Rb$_{3}$V$_{5}$O$_{14}$ in P31m by r2SCAN -> electron mass (in the ab plane) 1.4 m_e
C$_{11}$H$_{12}$ClNO$_{3}$ in P-1 by r2SCAN+rVV10 -> electron mass (at 23° from [1−10]) 5.2 m_e, electron mass (at 8° from [110]) 9.1 m_e, electron mass (at 2° from the normal to the ab plane) 21 m_e
FeV2S4 in P1 by r2SCAN -> electron mass (at 23° from b) 1.7 m_e, electron mass (at 11° from [1−11]) 5.0 m_e, electron mass (at 21° from the normal to the bc plane) 11 m_e
Na$_{2}$YSbTe$_{4}$ in P2/m by r2SCAN+rVV10 -> electron mass (along b) 0.14 m_e, electron mass (at 2° from a) 0.30 m_e, electron mass (at 2° from the normal to the ab plane) 0.47 m_e
C13H16ClN3O2S in P-1 by r2SCAN+rVV10 -> electron mass (at 13° from c) 5.1 m_e, electron mass (at 16° from the normal to the bc plane) 19 m_e, electron mass (at 5° from the normal to the ac plane) 29 m_e
cobalt phosphoselenide (CoPSe) in P2$_{1}$/c by r2SCAN -> electron mass (at 3° from a) 0.81 m_e, electron mass (along b) 0.89 m_e, electron mass (at 3° from the normal to the ab plane) 1.6 m_e
C$_{14}$H$_{24}$Cu$_{2}$O$_{22}$ in P-1 by r2SCAN+rVV10 -> electron mass (at 7° from c) 33 m_e
CsSrAsBr$_{6}$ in P312 by r2SCAN+rVV10 -> electron mass (in the ab plane) 2.3 m_e, electron mass (along c) 1.3 m_e
K$_{2}$Ni$_{2}$Mo$_{3}$O$_{12}$ in P2$_{1}$/c by r2SCAN+U -> electron mass (along a) 2.6 m_e
Gd2YTaO7 in Cmcm by r2SCAN -> electron mass (along c) 1.2 m_e, electron mass (along b) 3.1 m_e, electron mass (along a) 5.2 m_e
Ag$_{2}$ScGaS$_{4}$ in I-4 by r2SCAN -> electron mass (in the ab plane) 1.5 m_e, electron mass (along c) 0.68 m_e
SrCuScS3 in P21/m by r2SCAN -> electron mass (along b) 0.37 m_e, electron mass (at 2° from a) 0.53 m_e, electron mass (at 2° from the normal to the ab plane) 12 m_e
K$_{3}$Tl$_{2}$Br$_{5}$ in C2/m by r2SCAN+rVV10 -> electron mass (along b) 0.51 m_e, electron mass (at 10° from a) 0.72 m_e, electron mass (at 10° from the normal to the ab plane) 4.8 m_e
Na$_{2}$AuH$_{5}$ in I4mm by r2SCAN -> electron mass (in the ab plane) 0.54 m_e, electron mass (along c) 0.36 m_e
C$_{10}$H$_{6}$Cl$_{4}$GaNSe$_{2}$ in P-1 by r2SCAN+rVV10 -> electron mass (at 11° from b) 2.1 m_e, electron mass (at 16° from a) 9.6 m_e
InTiMoO6 in P42nm by r2SCAN+U -> electron mass (in the ab plane) 2.5 m_e, electron mass (along c) 5.7 m_e
MnV$_{3}$(PO$_{4}$)$_{6}$ in P1 by r2SCAN+U -> electron mass (at 14° from [1−1−1]) 2.1 m_e, electron mass (at 17° from [11−1]) 3.8 m_e, electron mass (at 6° from [1−11]) 9.3 m_e
Cs$_{2}$CuCl$_{7}$ in I4/mmm by r2SCAN+rVV10 -> electron mass (in the ab plane) 0.44 m_e
K$_{4}$CeAc$_{3}$S$_{8}$ in R-3m by r2SCAN+rVV10 -> electron mass (in the ab plane) 10 m_e
monoclinic FeNbO4 in P2/c by r2SCAN+U -> electron mass (at 4° from c) 10 m_e, electron mass (along b) 14 m_e, electron mass (at 4° from the normal to the bc plane) 29 m_e
Cs$_{2}$IrAgH$_{6}$ in P-3m1 by r2SCAN -> electron mass (in the ab plane) 0.94 m_e, electron mass (along c) 1.1 m_e
Sr$_{3}$Tc$_{2}$O$_{7}$ in I4/mmm by r2SCAN -> electron mass (in the ab plane) 1.1 m_e, electron mass (along c) 28 m_e
In2O(AsO4) in P-1 by r2SCAN -> electron mass (at 18° from [1−11]) 0.35 m_e, electron mass (at 20° from a) 0.59 m_e, electron mass (at 10° from [111]) 4.7 m_e
C$_{11}$H$_{21}$NO$_{7}$ in P2$_{1}$ by r2SCAN+rVV10 -> electron mass (along b) 5.2 m_e, electron mass (along a) 21 m_e